Computed values

Calculations on a Pd dopant on a Zr site in ferroelectric orthorhombic zirconium(IV) oxide with HSE06 hybrid DFT (remark: less sure for a partly filled d or f shell; a charge may not be stable; the host's gap may be too narrow) yield a (0/+1) defect level above the top of the valence band of 0.88 eV and a (0/+1) defect level below the bottom of the conduction band of 4.65 eV.
With G0W0 from r²SCAN + r²SCAN relaxation energies, we obtain for an interstitial Ti atom in c-boron nitride (remark: a lower state may be missing; not converged with the cell's size; less sure for a partly filled d or f shell; the host's gap may be too narrow; not checked against measurements) a (-1/0) defect level above the top of the valence band of 5.73 eV.
With DD-RSH-CAM, we obtain for interstitial O in zinc-blende ZnSe (space group F-43m) (remark: a lower state may be missing; this method missed its lab check) a (-2/0) defect level above the top of the valence band of 1.96 eV and a (-2/0) defect level below the bottom of the conduction band of 1.12 eV.
Calculations on Ti_Hf point defect in suspended monolayer 1T-HfSe2 with r²SCAN+rVV10 with spin–orbit coupling (remark: such values missed their lab check) yield a (0/+2) defect level above the top of the valence band of -0.95 eV, a (0/+2) defect level below the bottom of the conduction band of 1.74 eV, an absolute (+2/0) transition level (vacuum level = 0) of -6.67 eV, a (-1/0) defect level above the top of the valence band of 0.70 eV, a (-1/0) defect level below the bottom of the conduction band of 0.08 eV and an absolute (0/-1) transition level (vacuum level = 0) of -5.01 eV.
With DD-r²SCAN, we obtain for an Ir dopant on a Si site in β-trisilicon tetranitride (μ_tot(q = -3) = 0 μB, μ_tot(q = -4) = 1 μB) (remark: an unsure charge correction) a (-4/-3) defect level above the top of the valence band of 4.98 eV and a (-4/-3) defect level below the bottom of the conduction band of 1.97 eV.
Calculations on an interstitial Al atom in dysprosium sesquioxide (space group Ia-3) with HSE06 hybrid DFT (remark: a lower state may be missing; the host's gap may be too narrow; this method missed its lab check; 4f levels left out) yield a (+2/+3) defect level above the top of the valence band of 4.18 eV, a (+2/+3) defect level below the bottom of the conduction band of 1.29 eV, a (+1/+2) defect level above the top of the valence band of 4.49 eV, a (+1/+2) defect level below the bottom of the conduction band of 0.98 eV, a (0/+1) defect level above the top of the valence band of 4.79 eV and a (0/+1) defect level below the bottom of the conduction band of 0.68 eV.
Calculations on interstitially incorporated Ru in amorphous Ga2O3 (averaged over cells with only the lowest-energy site of each counted) with r2SCAN meta-GGA (remark: not checked against measurements; a learned potential made the glass) yield a (+3/+4) defect level above the top of the valence band of 0.60 eV.
Calculations on Nb on W's site in free-standing monolayer 2H-WTe2 with dielectric-dependent range-separated hybrid r²SCAN (remark: depends on the cell's size; a charge is only barely stable; such values missed their lab check) yield a (0/+1) defect level above the top of the valence band of 0.07 eV, a (0/+1) defect level below the bottom of the conduction band of 1.83 eV and an absolute (+1/0) transition level (vacuum level = 0) of -5.13 eV.
With r²SCAN with HSE06 band edges, we obtain for a Nb dopant on a Si site in sinoite (disilicon dinitride oxide) (remark: less sure for a partly filled d or f shell; the host's gap may be too narrow; this method missed its lab check) a (0/+1) defect level above the top of the valence band of 3.31 eV, a (0/+1) defect level below the bottom of the conduction band of 3.30 eV, a (-1/0) defect level above the top of the valence band of 4.82 eV, a (-1/0) defect level below the bottom of the conduction band of 1.80 eV, a (-2/-1) defect level above the top of the valence band of 5.49 eV and a (-2/-1) defect level below the bottom of the conduction band of 1.12 eV.
Calculations on a Cr dopant on a Ti site in rutile (titanium(IV) oxide) with HSE06 hybrid DFT (remark: less sure for a partly filled d or f shell; a charge may not be stable; the host's gap is unsure; this method missed its lab check) yield a (0/+1) defect level above the top of the valence band of 0.84 eV, a (0/+1) defect level below the bottom of the conduction band of 2.57 eV, a (-1/0) defect level above the top of the valence band of 1.01 eV and a (-1/0) defect level below the bottom of the conduction band of 2.40 eV.
With HSE06 hybrid DFT, we obtain for a Ta dopant on a Te site in alpha-tellurium(IV) oxide (space group P4_12_12) (remark: spin-orbit coupling matters here, and is left out; less sure for a partly filled d or f shell; the host's gap may be too narrow; this method missed its lab check) a (-1/+1) defect level above the top of the valence band of 2.52 eV and a (-1/+1) defect level below the bottom of the conduction band of 1.68 eV.
Calculations on the Al vacancy in alpha-aluminum(III) oxide (space group R-3c) (ground-state structure at each charge state q) with HSE06 hybrid DFT (remark: not checked against measurements) yield a (-3/-2) defect level above the top of the valence band of 1.88 eV, a pressure coefficient of the energy separation from the VBM up to the (-2/-3) level of 8 meV/GPa and a linear pressure coefficient of E_CBM − ε(-2/-3) of 43 meV/GPa.
With G0W0 from r²SCAN + r²SCAN relaxation energies, we obtain for a S dopant on a F site in alpha-aluminium trifluoride (space group R-3c) (remark: an unsure finite-size correction; the carriers may be the host's own; a charge may not be stable; the host's gap may be too narrow; not converged with the cell's size; not checked against measurements) a (+4/+5) defect level above the top of the valence band of 2.54 eV.
Calculations on a Zr dopant on an Al site in CuAu-I GaAlAs2 (chemically ordered alloy) with G0W0 from r²SCAN + r²SCAN relaxation energies (remark: less sure for a partly filled d or f shell; not converged with the cell's size; not checked against measurements) yield a (0/+1) defect level above the top of the valence band of 1.41 eV.
With r2SCAN meta-GGA, we obtain for a Be dopant on a Hf site in monoclinic hafnium(IV) oxide (total magnetic moment 0 μB for q = 0 and 1 μB for q = -1, metastable configuration at q = 0) (remark: it has rearranged away from the named sites; the same atoms are lower as another defect; one charge is never the lowest (negative U); this method missed its lab check) a (-1/0) defect level above the top of the valence band of 0.10 eV and a (-1/0) defect level below the bottom of the conduction band of 4.48 eV.
Calculations on Mo on Te's site beside a vacancy of Te in the same plane in free-standing monolayer 2H-MoTe2 with r²SCAN+rVV10 with spin–orbit coupling (remark: such values missed their lab check) yield a (+1/+2) defect level above the top of the valence band of -0.60 eV, a (+1/+2) defect level below the bottom of the conduction band of 1.64 eV, an absolute (+2/+1) transition level (vacuum level = 0) of -5.55 eV, a (-2/-1) defect level above the top of the valence band of 1.41 eV, a (-2/-1) defect level below the bottom of the conduction band of -0.37 eV and an absolute (-1/-2) transition level (vacuum level = 0) of -3.54 eV.
Calculations on interstitial Ru in 4H-SiC (space group P63mc) with G0W0 from r²SCAN + r²SCAN relaxation energies (remark: a lower state may be missing; less sure for a partly filled d or f shell; a charge may not be stable; the host's gap may be too narrow; not converged with the cell's size; not checked against measurements) yield a (+1/+2) defect level above the top of the valence band of 2.20 eV, a (0/+1) defect level above the top of the valence band of 2.25 eV and a (-1/0) defect level above the top of the valence band of 2.31 eV.
Calculations on Sn on Ge's site next to a vacancy of Ge in diamond-cubic Ge (space group Fd-3m) (net spin 1 μB at charge -1 and 0 μB at charge -2) with HISS (remark: it has rearranged away from the named sites; depends on the cell's size; this method missed its lab check) yield a (-2/-1) defect level above the top of the valence band of 0.43 eV and a (-2/-1) defect level below the bottom of the conduction band of 0.63 eV.
Calculations on a Si dopant on a N site in gallium mononitride (μ_tot(q = 0) = 1 μB, μ_tot(q = -1) = 0 μB) with DD-r²SCAN yield a (-1/0) defect level above the top of the valence band of 1.99 eV and a (-1/0) defect level below the bottom of the conduction band of 1.70 eV. When GaN (P63mc) is measured, the defect level above the valence band is 0.19 eV (for Si, acceptor).
Calculations on substitutional chlorine on the sulfur sublattice of an unsupported 2H-WS2 monolayer at 4% tensile biaxial strain with r²SCAN+rVV10 with spin–orbit coupling (remark: a shallow level, mostly set by the cell's size; depends on the cell's size; such values missed their lab check) yield a (0/+1) defect level above the top of the valence band of 0.55 eV, a (0/+1) defect level below the bottom of the conduction band of 0.43 eV and an absolute (+1/0) transition level (vacuum level = 0) of -5.12 eV.
With HSE06 hybrid DFT, we obtain for a Ge dopant on a S site in hexagonal cadmium monosulfide (remark: a charge may not be stable) a (+1/+2) defect level above the top of the valence band of 1.03 eV, a (+1/+2) defect level below the bottom of the conduction band of 1.20 eV, a (0/+1) defect level above the top of the valence band of 1.19 eV and a (0/+1) defect level below the bottom of the conduction band of 1.04 eV.
With DD-r²SCAN, we obtain for a N dopant on an As site adjacent to the As vacancy in gallium monoarsenide (ground-state structure at each charge state q) a (+1/+3) defect level above the top of the valence band of 0.03 eV, a pressure coefficient of the energy separation from the VBM up to the (+3/+1) level of -97 meV/GPa and a linear pressure coefficient of E_CBM − ε(+3/+1) of 211 meV/GPa.
Calculations on a Fe dopant on an Al site in YAl3N4 (space group Cm) (chemically ordered alloy, 2a site, 4 N neighbors, mean bond length 1.96 Å) with HSE06 hybrid DFT (remark: less sure for a partly filled d or f shell; a charge may not be stable; the host's gap may be too narrow; this method missed its lab check) yield a (+1/+2) defect level above the top of the valence band of 0.16 eV, a (+1/+2) defect level below the bottom of the conduction band of 3.58 eV, a (0/+1) defect level above the top of the valence band of 0.28 eV and a (0/+1) defect level below the bottom of the conduction band of 3.46 eV.
With r²SCAN with HSE06 band edges, we obtain for interstitial K in C (space group Fd-3m) (remark: the carriers may be the host's own; a lower state may be missing; not converged with the cell's size; the host's gap may be too narrow) a (0/+1) defect level above the top of the valence band of 2.77 eV and a (0/+1) defect level below the bottom of the conduction band of 2.53 eV.
Calculations on Al on In's site in free-standing monolayer InSe with HSE06 hybrid DFT (remark: the defect holds the carrier little better than the perfect sheet does; such values missed their lab check) yield a (+1/+2) defect level above the top of the valence band of -0.43 eV, a (+1/+2) defect level below the bottom of the conduction band of 2.70 eV, an absolute (+2/+1) transition level (vacuum level = 0) of -6.86 eV, a (0/+1) defect level above the top of the valence band of -0.16 eV, a (0/+1) defect level below the bottom of the conduction band of 2.43 eV and an absolute (+1/0) transition level (vacuum level = 0) of -6.60 eV.
With r²SCAN with HSE06 band edges, we obtain for a Mo dopant on an Al site in InAl7N8 (space group Cm) (chemically ordered alloy, 4b site, 4 N neighbors, mean bond length 1.90 Å) (remark: less sure for a partly filled d or f shell; an unsure finite-size correction; the host's gap may be too narrow) a (+2/+3) defect level above the top of the valence band of 1.15 eV and a (+2/+3) defect level below the bottom of the conduction band of 3.38 eV.
Calculations on a Sn dopant on an Al site in aluminium nitride (μ_tot(q = +1) = 0 μB, μ_tot(q = 0) = 1 μB) with HISS (remark: one charge is never the lowest (negative U); this method missed its lab check) yield a (0/+1) defect level above the top of the valence band of 5.37 eV and a (0/+1) defect level below the bottom of the conduction band of 1.25 eV.
Calculations on Ge on La's site in cubic La2O3 (space group Ia-3) (on the 8a site with 6 O neighbours at a mean 2.45 Å) with HSE06 hybrid DFT (remark: r2SCAN misplaces the host's 4f levels; the host's gap may be too narrow; this method missed its lab check) yield a (-1/+1) defect level above the top of the valence band of 3.06 eV and a (-1/+1) defect level below the bottom of the conduction band of 1.89 eV.
With G0W0 from r²SCAN + r²SCAN relaxation energies, we obtain for a Pt dopant on a Ga site in β-gallium sesquioxide (4i lattice site, nearest-neighbour shell of 6 O atoms, mean separation 2.00 Å) (remark: spin-orbit coupling matters here, and is left out; less sure for a partly filled d or f shell; the carriers may be the host's own; a charge may not be stable; the host's gap may be too narrow; not converged with the cell's size; not checked against measurements) a (+1/+2) defect level above the top of the valence band of 0.22 eV.
With r²SCAN+rVV10, we obtain for N on S's site beside N on S's site in the same plane in free-standing monolayer 2H-MoS2 (remark: such values missed their lab check) a (0/+1) defect level above the top of the valence band of -0.21 eV, a (0/+1) defect level below the bottom of the conduction band of 1.98 eV, an absolute (+1/0) transition level (vacuum level = 0) of -6.37 eV, a (-1/0) defect level above the top of the valence band of 1.02 eV, a (-1/0) defect level below the bottom of the conduction band of 0.74 eV and an absolute (0/-1) transition level (vacuum level = 0) of -5.14 eV.
Calculations on the nitrogen-on-oxygen substitutional defect in InGaZnO4 (amorphous, low density, 4.75 g/cm³) (oxygen position formerly bound to one gallium (1.83 Å) and two indium atoms (2.10, 2.21 Å)) with r2SCAN meta-GGA (remark: a learned potential made the glass; not checked against measurements, and a related check on crystals missed; one site in one model) yield a (-1/+1) defect level above the top of the valence band of 0.63 eV.
Calculations on a vacancy of Hf in HfSiO4 (space group I41/amd) (in its lowest form at each charge) with DD-r²SCAN (remark: a doubtful state; not checked against measurements) yield a (-4/-2) defect level above the top of the valence band of 2.81 eV, a pressure coefficient of the energy separation from the VBM up to the (-2/-4) level of 20 meV/GPa and a linear pressure coefficient of E_CBM − ε(-2/-4) of 5 meV/GPa.